Calculated properties

When Ca$_2$N in R-3m, no. 166 is calculated with rev-vdW-DF2, the volumetric mass density is 2.24 g/cm³, the energy relative to the most stable decomposition products is -74 meV atom⁻¹ and the DOS at the Fermi level is 0.31 per eV per atom.
When Pr2CoSn4 in Amm2 is calculated with r2SCAN+rVV10, the volumetric mass density is 7.69 g/cm³, the energy relative to the most stable decomposition products is 5 meV atom⁻¹ and the DOS at the Fermi level is 0.44 per eV per atom.
We ran r2SCAN on Al$_2$ZrGe in I4/mmm, no. 139 and found that its volumetric mass density is 5.23 g/cm³, its energy relative to the most stable decomposition products is 36 meV atom⁻¹, its cohesion energy is 4.66 eV atom⁻¹ and its DOS at the Fermi level is 0.40 per eV per atom.
When Mo$_{12}$ZrSc$_7$O$_{48}$ in P1, no. 1 is calculated with r2SCAN, the volumetric mass density is 3.10 g/cm³, the energy relative to the most stable decomposition products is 18 meV atom⁻¹, the cohesion energy is 6.15 eV atom⁻¹ and the DOS at the Fermi level is 0.22 per eV per atom.
When Cs12FeIr3F28 in Immm is calculated with HSE06, the volumetric mass density is 4.81 g/cm³ and the energy relative to the most stable decomposition products is 3 meV atom⁻¹.
When Rb$_3$As in P6$_3$/mmc, no. 194 is calculated with r2SCAN, the volumetric mass density is 3.20 g/cm³, the energy relative to the most stable decomposition products is -74 meV atom⁻¹ and the cohesion energy is 1.68 eV atom⁻¹.
We ran PBEsol on Ga$_2$Ti$_6$C in P4/mmm, no. 123 and found that its volumetric mass density is 5.49 g/cm³, its energy relative to the most stable decomposition products is 40 meV atom⁻¹ and its DOS at the Fermi level is 1.01 per eV per atom.
We ran r2SCAN on senarmontite (Sb$_2$O$_3$) and found that its volumetric mass density is 5.37 g/cm³ and its cohesion energy is 4.13 eV atom⁻¹. Measurements on it find a density of 5.5 g/cm³ (senarmontite, specific gravity of mineral). Measurements on Sb2O3 (phase not stated) find a cohesive energy of 4.14 eV per atom (heats of formation).